Simulation summary

With r²SCAN+U, we obtain for orthorhombic Y2CrTaO7 (Imma, no. 74) (remark: the magnetic order is undecided) a largest atom-resolved magnetic moment of 2.47 μ_B, a μ0M of 0.26 T and a min(E_non-FM) − EFM of -1 meV per magnetic atom.
With DD-r²SCANH with spin-orbit coupling, we obtain for AlTeBr (Pbca) a DD-r2SCANH minimum direct gap minus fundamental gap of 0.11 eV.